Simulation summary

Task: estimate the harmonic free energies on rev-vdW-DF2 result for Ir(100) with an adlayer of N atoms (supercell area of 1.19 nm²) (remark: rough, and ignores reactions).
Answer: θ<sub>eq</sub>(200 °C, 10 Pa N<sub>2</sub>) 0.0 per nm², θ<sub>eq</sub>(300 °C, 10 Pa N<sub>2</sub>) 0.0 per nm² and θ<sub>eq</sub>(400 °C, 10 Pa N<sub>2</sub>) 0.0 per nm²

Task: estimate the PBEsol result for an anatase TiO<sub>2</sub> supercell of 16 formula units with 1 La and 1 V substituting for Ti (lowest in energy of the arrangements tried, cell shape and volume relaxed, space group P1) (remark: not checked against measurements).
Answer: lowest optical phonon frequency at q = 0 (48-atom cell, no non-analytic correction) 55 cm⁻¹ and highest optical phonon frequency at q = 0 (48-atom cell, no non-analytical correction) 986 cm⁻¹

Task: estimate the ωB97M-V/SMD//B3LYP-D4 with 12 explicit outer waters result for [Ta(C<sub>6</sub>H<sub>4</sub>O<sub>2</sub>)<sub>2</sub>(OH)<sub>2</sub>]- in aqueous media (octahedral, singlet, ligand bound by 4 phenolic O; ligand, in any protonation state: catecholate).
Answer: total IAO charge of the explicit outer hydration shell -0.24 e

Task: estimate the r²SCAN+rVV10 on r²SCAN geometries result for the recoil ejection of F from the surface of (111)-oriented aluminum with 21.8 × 10¹⁴ fluorine atoms/cm² added to its bare surface (fluorine at the very top of the slab, attached through 2 F–Al bonds, recoiling perpendicularly outward, 0 K, 0.83 nm² cell) (remark: the same calculation in r2SCAN missed its lab check on differences between elements' cohesive energies).
Answer: neutral F removal energy at frozen geometry 8.00 eV

Q: What does PBE0-D3(BJ)//ωB97X-D3(BJ) give for the vapor-phase conversion of RuCl₄ and GeH₄ into RuHCl₃ and GeH₃Cl by exchange of ligands (remark: not checked against measurements; a ground state's spin is unsure)?
A: The heat of reaction ΔH at 298 K is -45.8 kJ/mol.

Q: What does r²SCAN give for interstitial Fe in BN (space group F-43m) (in the lowest form on its migration path) (remark: a rival form or path lies close; not checked against measurements)?
A: The relaxation volume ΔV<sub>rel</sub> of the 0 charge state is 16.6 Å³.

Q: What does r²SCAN molecular dynamics give for the recoil ejection of HfF5 from the surface of fluorinated (-111) surface of monoclinic HfO<sub>2</sub> with 18.3 fluorine atoms per square nanometer (one trajectory at a recoil energy of 11.4 eV, collective outward-normal kick to HfF<sub>5</sub> including bridging ligands, 3 Hf-O and 7 F-Hf surface bonds, Hf 1.78 Å below the highest atom, 1.31 nm² cell, 0 K) (remark: may be off, as the trajectory didn't conserve energy well)?
A: The polar emission angle of HfF<sub>4</sub> on clearing the surface is 53 deg, the E<sub>trans</sub>,∥(HfF<sub>4</sub>) on clearing the surface is 0.90 eV, the ro-vibrational KE of HfF<sub>4</sub> upon detachment from the surface is 1.01 eV, the slab kinetic energy at the moment of HfF<sub>4</sub> escape is 3.01 eV and the maximum atomic displacement in the slab as the HfF<sub>4</sub> clears the surface is 1.21 Å.

Task: estimate the LAK on r²SCAN geometries result for an O atom (bonded to 2 In and 2 Zn at 1.90 to 2.34 Å) in amorphous In-Zn oxide (In:Zn = 2:1) (defect-free, quenched sample 7) (remark: such values missed their lab check; a learned potential made the glass).
Answer: oxygen-17 quadrupolar coupling C_Q -1.69 MHz

Q: What does r²SCAN+rVV10 give for polar orthorhombic (Pca21) HfO2 with Sc on 9.38% of the cation sites and V on 9.38% of the cation sites (stress-free, one quasi-random Hf26Sc3V3O64 cell, uniform polarization reversal with oxygen crossing the cation planes, through Pbcm) (remark: this method missed its lab check; real films switch at far lower fields)?
A: The intrinsic coercive field for forward switching, from the steepest slope of the energy path is 14.4 MV/cm and the intrinsic coercive field for backward switching, from the steepest slope of the energy path is 13.0 MV/cm.

Q: What does rev-vdW-DF2 give for Sb_5 on clean Ge(100)-p(2×2) with buckled dimers (unreacted on the surface) (remark: the same calculation in r2SCAN+rVV10 missed its lab check; may include a change of the surface itself)?
A: The energy difference between heaped or upright and flat-lying structures (former minus latter) is 0.13 eV.

Task: estimate the r²SCAN+rVV10 result for the reaction H(g) + Cl* → HCl(g) (abstraction by a radical) at a surface Sn atom next to Ge on Cl-covered Ge(001)-2×1 (2.56 nm² cell).
Answer: transition-state interatomic distance of the H–Cl bond made in the reaction 2.11 Å, R(Sn-Cl) in the transition-state geometry, bond broken 2.36 Å and lower bound on the imaginary vibrational wavenumber of the transition state 332 cm⁻¹

Task: estimate the r²SCAN+rVV10 with HSE06 band edges result for I replacing Se (ISe) in cristobalite-like GeSe<sub>2</sub> (space group I-42d, #122) (using elemental reference phases for the atomic chemical potentials) (remark: not checked against measurements).
Answer: defect formation energy at mid-gap 1.01 eV and most stable charge state with the Fermi level at midgap 1 e

Task: estimate the HSE06 result for Se on O's site in monoclinic ZrO2 (space group P21/c) (charge +3, spin 1/2, on the O site with 3 Zr at a mean 2.09 Å, about C1 symmetry, nucleus: O with 1 Se at 1.90 Å and 3 Zr at 2.23 to 2.26 Å, 1.9 Å from the atom with the most spin) (remark: this charge is never the stable one).
Answer: smallest-magnitude principal value of the ¹⁷O hyperfine tensor -4.29 MHz, ¹⁷O principal hyperfine coupling constant (middle by magnitude) -7.55 MHz, oxygen-17 hyperfine interaction tensor eigenvalue farthest from zero -53.2 MHz and core correction A<sub>1c</sub> to the ¹⁷O Fermi-contact hyperfine coupling 11.6 MHz

Task: estimate the r²SCAN result for the Pt–C complex (Pt<sub>Si</sub>–C<sub>i</sub>) in Si (total spin moment of 1 μB in the +1 charge state and 0 μB in the 0 charge state, with a metastable structure in the 0 charge state) (remark: the same atoms are lower as another defect; a lower electronic state was found; such values missed their lab check).
Answer: photoluminescence linewidth at 0 K for recombination of a conduction-band electron with the defect in charge state +1 0.09 eV and spectral width of the emission at T = 0 K (h⁺ capture, initial q = 0) 0.10 eV

Task: estimate the r²SCAN+rVV10 on rev-vdW-DF2 geometries result for an ordered monolayer of the alcohol C12H26O (R-OH → RO* + H*, R = dodecyl, H* on a surface anion) on clean rutile TiO<sub>2</sub>(110) (remark: not checked against measurements; sensitive to the slab's thickness; a small difference, which magnifies errors; at one density or more, protons moved, so the layer isn't quite the equation's product).
Answer: reaction energy ΔE<sub>r</sub> per molecule inserted into the monolayer (from 2.61 to 3.49 molecules/nm², negative if downhill) -2.5 eV

Task: estimate the DD-PBE0 result for O_i in a-In-Ga-Zn-O (In:Ga:Zn = 2:1:1) (site where it relaxes to a peroxide ion at charge 0, O bonded to In (2.25, 2.34 Å) and its partner O to In (2.23, 2.29, 2.30 Å), E<sub>F</sub> at the conduction band bottom, against ½O<sub>2</sub>) (remark: a learned potential made the glass; not checked against measurements, and a related check on crystals missed; one site in one model; includes a lasting rearrangement of the glass).
Answer: defect formation energy E^f[X^q] for q = -2 -1.52 eV

Q: What does transition-state theory with Eckart tunneling on r²SCAN-D4//ωB97X-D3(BJ) give for the gas-phase reaction SiH(CH<sub>3</sub>)<sub>3</sub> + PH<sub>3</sub> → CH<sub>3</sub>SiH(CH<sub>3</sub>)PH<sub>2</sub> + CH<sub>4</sub> (remark: the same calculation in ωB97M-V missed its lab check on rates)?
A: The log10 of the high-pressure-limit rate constant (cm³ molecule⁻¹ s⁻¹) at 100 °C is -49.0, the log10 of the high-pressure-limit rate constant (cm³ molecule⁻¹ s⁻¹) at 200 °C is -41.5, the log10 of the high-pressure-limit rate constant (cm³ molecule⁻¹ s⁻¹) at 300 °C is -36.5 and the log10 of the high-pressure-limit rate constant (cm³ molecule⁻¹ s⁻¹) at 400 °C is -33.0.

Q: What does HSE06 ΔSCF on r²SCAN geometries give for a Ga atom (neighbours O at 1.88, 1.90, 1.95 and 2.18 Å; H at 1.68 Å; nearest metal In at 3.14 Å; 1.68 Å from the defect) at interstitial H (charge -1; as H on metal; nearest metals Ga at 1.7 Å, In at 1.9 Å, Ga at 3.0 Å, In at 3.2 Å and In at 3.4 Å) in amorphous In-Ga-O with In:Ga = 2:1 (remark: not checked against measurements; a learned potential made the glass; the structure isn't a minimum in HSE06; usually not the lowest form at this charge; without the cell's charged background, about 0.2 eV higher per unit of positive charge)?
A: The Ga 2p binding energy relative to the average for gallium in the defect-free film is -0.18 eV.

Task: estimate the r²SCAN + Landauer transport result for the (11-27) boundary between twin-related grains of WC-type TaN (remark: this method missed its lab check on pure metals' clean boundaries; sensitive to the cell, as the crystal has few channels).
Answer: resistance-area product 84.3 fΩ m², mean electron reflectance 67.2 % and G/A (Landauer) 0.007969 ×10¹⁵ S/m²

Task: estimate the optB88-vdW//rev-vdW-DF2 result for the reaction HCOOH* → HCO* + OH* on Ru(0001) precovered with 1.3 cod per nm² (1.59 nm² cell, cod: 1,5-cyclooctadiene) (remark: the same calculation in rev-vdW-DF2 missed its lab check on clean surfaces' barriers; any barrier to entering the layer is left out).
Answer: transition-state energy referenced to the vapor-phase reactant -0.56 eV

Task: estimate the r²SCAN-D4/SMD//B3LYP-D4 result for the aqueous cleavage of the Ge-O bond of GeH(SiH3)2-OH (a cluster model of SiGe) by HCl (3 further explicit waters, etchant at 1 mol/L, its parts already together, associative path) (remark: this method missed its lab check; the change with temperature is unreliable).
Answer: log10 of the Eyring rate constant per bond (s⁻¹) at 80 °C and 1 M preassociated etchant 8.8

Q: What does PBE0-D3(BJ)//ωB97X-D3(BJ) give for the pre-reaction complex of the gas-phase oxidative addition Mo(C<sub>6</sub>H<sub>6</sub>)(CO)<sub>2</sub> + Si<sub>2</sub>H<sub>6</sub> → Mo(C<sub>6</sub>H<sub>6</sub>)(SiH<sub>3</sub>)<sub>2</sub>(CO)<sub>2</sub> (total electron spin 0) (remark: not checked against measurements)?
A: The enthalpy at 298 K with respect to the infinitely separated reactants is -144.0 kJ/mol.

Task: estimate the HSE06-D3//r²SCAN+rVV10 result for PH<sub>3</sub> adsorbate on pristine zb ZnS(110), no passivation (molecular adsorption, coverage 0.82 nm⁻²) (remark: the same calculation in r2SCAN+rVV10 missed its lab check).
Answer: binding energy to the surface (negative if bound) -0.88 eV

Task: estimate the r²SCAN+rVV10 result for P21/c ZrO<sub>2</sub> co-doped with 6.25% La on the cation sublattice and 3.12% Cl on the anion sublattice (0 GPa, Zr<sub>30</sub>La<sub>2</sub>O<sub>62</sub>Cl<sub>2</sub> quasirandom supercell, single configuration).
Answer: mean Born charge of lanthanum 4.35 e, mean Born charge of zirconium 5.29 e, mean Born charge of oxygen -2.66 e and mean Born charge of chlorine -1.24 e